Calculated properties

compound & space group & system & theory & remark & result \\
\hline
dissociation of gas-phase TiBr⁺ into Ti⁺ and Br & - & - & ωB97M-V//ωB97X-D3(BJ) & not checked against measurements; unsure, as CCSD(T) disagrees; includes a large, rough spin-orbit shift & dissociation energy at 0 K 3.31 eV \\
non-crystalline In–Ga–Zn oxide with [In]:[Ga]:[Zn] = 2:2:1 & - & O atom (bonded to 1 In, 1 Ga and 1 Zn at 1.82 to 2.09 Å), quenched sample no. 5, free of defects & HSE06 on r²SCAN geometries & such values missed their lab check; a learned potential made the glass & quadrupole coupling C_Q of ¹⁷O 5.36 MHz \\
ordered Hf$_{0.5}$Zr$_{0.5}$O$_{2}$ & Pc & carbon dopant on an oxygen site (C$_\text{O}$), polar orthorhombic phase, Hf and Zr in alternate (001) planes, charge +1, spin 1/2, on the O site with 2 Hf and 2 Zr at a mean 2.19 Å, about C1 symmetry, nucleus: O with 2 Zr at 2.04 to 2.27 Å and 1 Hf at 2.08 Å, 2.57 Å from the atom with the most spin & r²SCAN on HSE06 geometries & this charge is never the stable one; in a test radical the isotropic part was over 25% off the all-electron value & isotropic ¹⁷O hyperfine coupling a -21.5 MHz; axial ¹⁷O hyperfine coupling b (A∥ = a + 2b) -6.39 MHz \\
Mn at the Σ19 (331)[1-10] symmetric tilt grain boundary in fcc Cu & - & substituting for Cu 1.8 Å from the boundary plane, one solute atom per 1.11 nm² & r²SCAN & this method missed its lab check & segregation energy from a substitutional site in bulk Cu (negative if bound) 0.03 eV \\
diamond cubic Si & Fd-3m & vacancy of Si, charge -1, spin 1/2, about C2v symmetry, nucleus: Si with 4 Si at 2.36 to 2.37 Å, 6.12 Å from the atom with the most spin, mean of 2 alike & HSE06 & not the lowest state that a search found; the ground state is unsure; the isotropic part lacks core polarization & isotropic ²⁹Si hyperfine coupling a -9.70 MHz; axial ²⁹Si hyperfine coupling b (A∥ = a + 2b) -1.80 MHz \\
α-cristobalite SiO2(101) with 4.9 single silanols per nm² & - & reaction O-SiMe3* + WF6 → O-WF5* + SiMe3F (inhibitor's displacement; following O-H* + SiMe3(NMe2) → O-SiMe3* + HNMe2; the grafted Si is bonded to one O of the surface), 1.63 nm² cell & RPBE//r²SCAN+rVV10 & not checked against measurements; a higher saddle may lie on the way & activation barrier (from the adsorbed state) 3.21 eV; transition-state energy (relative to the separated reactants) 3.50 eV; reverse barrier (from the adsorbed products) 3.49 eV; overall barrier (largest rise from any state to a later one, desorption included) 3.50 eV \\
interstitial O in amorphous In-Zn-O with an In/Zn atomic ratio of 1/3 & - & charge 0, as a peroxide ion, with O bonded to Zn at 1.98 Å, In at 2.13 Å, and O bonded to Zn at 1.95 Å, Zn at 2.16 Å, Zn at 2.19 Å & r²SCAN & a learned potential made the glass & O-O bond length 1.492 Å; highest harmonic wavenumber of the defect's atoms, with the host held 847 cm-1; mean Bader charge of that O -0.71 e \\
the gas-phase ligand exchange Mo(CH2CHCH2)Cp(CO)2 + AlH3 → MoHCp(CO)2 + AlH2(CH2CHCH2) & - & - & transition-state theory with Eckart tunneling on PBE0-D3(BJ)//ωB97X-D3(BJ) & not checked against measurements; one step's saddle wasn't found in DFT; the pair may be trapped as a complex & log10 of the rate constant in cm³ molecule⁻¹ s⁻¹ (100 °C, high-pressure limit) -24.0; log10 of the rate constant in cm³ molecule⁻¹ s⁻¹ (200 °C, high-pressure limit) -20.4; log10 of the rate constant in cm³ molecule⁻¹ s⁻¹ (300 °C, high-pressure limit) -18.7; log10 of the rate constant in cm³ molecule⁻¹ s⁻¹ (400 °C, high-pressure limit) -17.8 \\